B1 PtC, (110) surface plane / DFT-r2SCAN (remark: perhaps lowered by a distortion) / γ_surf 0.40 J m-2
ErNiZnSi2 [I-4m2], (112) surface, no spin / DFT-r2SCAN / γ_surf 1.47 J m-2
NaPd3Hg4Tl [P6/mmm], (10-12) surface / DFT-r2SCAN / γ_surf 0.66 J m-2
LaOs3IrSb12 [R-3], (02-21) surface plane / DFT-r2SCAN (remark: may be polar) / γ_surf 1.04 J m-2